DFT results

When Mg2MnF6 [P-31m, trigonal] is calculated with r2SCAN+U, the single-axis rms displacement u_rms (Mg, 0 K) is 0.051 Å, the single-axis rms displacement u_rms (Mn, 0 K) is 0.044 Å and the single-axis rms displacement u_rms (F, 0 K) is 0.060 Å.

We ran r2SCAN+U and HSE06 on Y5W2O12 [C2/m] (remark: has imaginary modes) and found that its high-frequency dielectric constant is 4.42, its real part of the refractive index is 2.10, its double refraction is 0.341, its sub-gap reflectivity R is 0.126, its electronic contribution to the polarizability is 32.0 Å³ per formula unit and its highest longitudinal-optic (LO) polar mode frequency is 839 cm⁻¹.